MnNiIrGa [I-4m2] by r2SCAN → ε1 at 633 nm 2.7, imaginary part of the dielectric function at 633 nm 37
FrBr2 [I4/mmm] by r2SCAN+rVV10 → shortest Br–Br distance 2.50 angstrom, Fr–Br nearest-neighbor distance 3.64 angstrom
MnGaAlO4 [Cmcm] by r2SCAN+U → effective mass of electrons along the crystallographic c axis 0.32 m₀, conduction-band effective mass along b 0.37 m₀, a-axis electron effective mass 0.38 m₀
Sc6Ni16Al7 [Fm-3m] by r2SCAN → mean Bader charge on scandium atoms 1.56 e, mean Bader charge on nickel atoms -1.32 e, mean Bader charge on aluminum atoms 1.69 e
Tl2YNpCl8 [P2/m] by r2SCAN+U → atomic volume 33.8 Å³/atom
KNa2BN2 [I4/mmm] by HSE06 → calculated minimum vertical gap between the valence and conduction bands 3.49 eV, calculated Eg^SOC 3.09 eV
BaAu6Ga2Ge2 [P-1] by r2SCAN → Ba 5p PDOS per atom integrated over occupied states 6.0, centroid of the occupied Ba 5p PDOS (EF = 0) -14.61 eV, Au 5d PDOS per atom integrated over occupied states 9.6, centroid of the occupied Au 5d PDOS (EF = 0) -5.11 eV, Ga 4s PDOS per atom integrated over occupied states 1.3, centroid of the occupied Ga 4s PDOS (EF = 0) -7.21 eV
Tl2SrFe3F12 [C2/m] by r2SCAN+U → net magnetization 0.17 T
BiZr4Te3 [Pmmn] by r2SCAN+rVV10 → mean Bader charge on bismuth atoms -0.98 e, mean Bader charge on zirconium atoms 1.07 e, mean Bader charge on tellurium atoms -1.10 e
HgGa2Br8 [C2/m] by r2SCAN+rVV10 → mean energy of the filled bromine 4p states measured from the valence band edge -1.47 eV
Ti6IrGa5 [Immm] by r2SCAN → modulus of rigidity (G) 69.6 GPa, elastic modulus (E) 178 GPa, Poisson's ratio σ 0.28, crystal density 7.49 g/cm³, modulus of hydrostatic compression 135 GPa, universal anisotropy index A^U 0.67
Sr2AuF6 [Cmce] by r2SCAN → Pugh's ductility index (B/G) 2.58, vl 4.34 km/s, transverse sound velocity 2.19 km/s, Debye sound velocity vD 2.46 km/s, Debye temperature (ΘD) 290 K, minimum phonon thermal conductivity 0.76 W m⁻¹ K⁻¹
CuSnTeO6 [C2/c] by r2SCAN → atomic volume 11.8 Å³/atom
BaGa2O4 [C2] by r2SCAN → O 2p PDOS per atom integrated over occupied states 5.1, mean energy of the filled oxygen 2p states measured from the valence band edge -1.43 eV
La2MnTiS6 [P21/c] by r2SCAN → modulus of the manganese nuclear quadrupole coupling e²Qq/h 19.3 MHz, highest nuclear quadrupole resonance frequency of manganese 5.40 MHz, Vzz at the Ti nucleus 2.05 ×10²¹ V/m², Ti quadrupolar asymmetry parameter ηQ 0.21, modulus of the titanium nuclear quadrupole coupling e²Qq/h 12.3 MHz, highest nuclear quadrupole resonance frequency of titanium 2.62 MHz
Ti6ZnIn3 [P21/m] by r2SCAN → largest spin magnetic moment in an atom-centered sphere 1.20 μB